MnNi4 (Immm); DFT (r2SCAN); elastic stiffness C44: 134 GPa; elastic stiffness C55: 67.1 GPa; elastic stiffness C66: 141 GPa
monoclinic thallium rhenium sulfide (Tl2Re3S6) (C2/c, No. 15); DFT (r2SCAN); elastic stiffness C44: 29.2 GPa; elastic stiffness C55: 13.5 GPa; elastic stiffness C66: 23.5 GPa; elastic stiffness C15: 4.7 GPa; elastic stiffness C25: -3.6 GPa; elastic stiffness C35: -2.1 GPa